First-principles data

compound & system & theory & remark & result \\
\hline
the Σ99 (557)[1-10] symmetric tilt grain boundary in fcc Cu & - & RPBE & not checked against measurements; a lower structure may exist; the work of separation may be too high; may not be converged; the cut leaves faces that lie above the crystal's plain ones; may depend on the cell's size & separation energy 2.14 J/m^2 \\
Σ77 (645)[11-2] symmetric tilt grain boundary in CsCl-type IrAl & - & RPBE & not checked against measurements & separation energy 2.72 J/m^2 \\
Σ29(520)[001] symmetric tilt GB in fcc Rh & - & RPBE & not checked against measurements & separation energy 3.11 J/m^2 \\
the Si-terminated fluorite CoSi2(111) / 27.8 O atoms per nm² / Si-terminated fluorite CoSi2(111) junction & listed from the bottom up, close-packed rows parallel, the two leads aligned & RPBE & the same calculation in r2SCAN missed its lab check; an idealized interface; the parted faces rebuild; a lower structure may exist & work of separation W_sep at the weakest plane 0.74 J/m^2 \\
[1-100](11-21) STGB of hcp Ru & - & DFT-PBEsol & not checked against measurements & separation energy 6.58 J/m^2 \\
Σ73 (11 -3 4)[11-2] symmetric tilt grain boundary in bcc Mo & - & DFT (r2SCAN) & not checked against measurements & separation energy 4.52 J/m^2 \\
Σ17(223)[1-10] STGB in fcc Al & - & DFT-PBEsol & not checked against measurements & separation energy 1.69 J/m^2 \\
the Σ9 (114)[1-10] symmetric tilt grain boundary in diamond-cubic Si & - & DFT-PBEsol & not checked against measurements; a lower structure may exist; may depend on the cell's size & separation energy 2.61 J/m^2 \\